Calculated properties

crystal, symmetry, case, functional, remark, result
F-43m InP (110) with a C2/m AlWO4 (20-1) overlayer, -, -, r²SCAN+rVV10 with HSE06 band edges, -, valence offset (film less substrate) -1.14 eV; conduction offset (film less substrate) -0.191 eV
"film of Fm-3m Co (100) on P-3m1 SrMg2Bi2 (0001), coincidence cell 3", -, -, r²SCAN+rVV10, -, shortest distance across 2.54 Å; interface dipole 1.31 eV
P63/mmc InGaO3(11-20) on I-42d CuInS2(101), -, -, r²SCAN+rVV10 with HSE06 band edges, -, valence offset (film less substrate) -2.17 eV; conduction offset (film less substrate) -0.0637 eV
Zr3C2Sb, "P6_3/mmc, #194", -, r²SCAN, -, shear modulus 85 GPa; Young's modulus 217 GPa
Cmcm YGe3(010) on Fm-3m TaC(100), -, -, r²SCAN+rVV10, -, work of separation 1.73 J/m²; shortest distance across 2.56 Å; contact potential -0.877 eV
film of Fm-3m YP (100) on P6_3/mmc Dy (10-10), -, -, r²SCAN+rVV10, -, work of separation 1.69 J/m²; shortest distance across 2.67 Å; contact potential 0.619 eV
WSSe/SnSe2 vdW heterojunction, -, -, HSE06 with r²SCAN's spin-orbit shift, "unreliable, as it has next to no gap", computed lower sheet's gap 1.45 eV; computed upper sheet's gap 1.90 eV
TlIn2GaSe4, "I222, #23", -, HSE, -, computed least direct gap 0.71 eV; computed band gap with spin-orbit coupling 0.59 eV
P63/mmc Ru(0001) on P4132 Mo3Al2C(100), -, -, r²SCAN+rVV10, -, work of separation 4.59 J/m²; shortest distance across 2.07 Å; contact potential 0.837 eV
film of I4_1/amd YSi2 (001) on F-43m CdTe (110), -, -, r²SCAN+rVV10, this method failed a lab check: work of separation, work of separation 0.463 J/m²
I4_1/amd Sn (100)/Pn-3m Cu2O (110), -, -, r²SCAN+rVV10 with HSE06 band edges, this method failed a lab check: a barrier's change between two metals on one substrate, electron barrier 0.950 eV; hole barrier 1.00 eV
"Pm-3m HoMg(111) on Fm-3m Cu(111), fit 2", -, -, r²SCAN+rVV10, -, work of separation 2.58 J/m²; shortest distance across 2.49 Å; contact potential -2.15 eV
MgTaN2, "P6_3/mmc, #194", "partner: Cu(111), face: (1 0 0)", "a learned potential, on a structure that it relaxed and DFT didn't", -, "work of adhesion to Cu(111) by a learned potential, on a structure that it relaxed and DFT didn't 1.10 J/m²"
Na3Sn, I4/mmm, -, r²SCAN, -, density 2.82 g/cm³; energy above competing phases 36 meV/atom; cohesive energy 1.81 eV/atom; states at Fermi level 0.33 per eV per atom
Fm-3m YSb (100)/P-4m2 InGaP2 (100) [zincblende (110)], -, -, r²SCAN+rVV10 with HSE06 band edges, this method failed a lab check: a barrier's change between two metals on one substrate, electron barrier 1.02 eV; hole barrier 0.762 eV
"SrHfO3–BaTi0.75Ge0.25O3 heterointerface, pseudomorphic on LaScO3(001)", -, -, a dielectric-dependent hybrid + spin-orbit coupling, this method failed a lab check: barrier for electrons, electron barrier from the first layer into the second -2.42 eV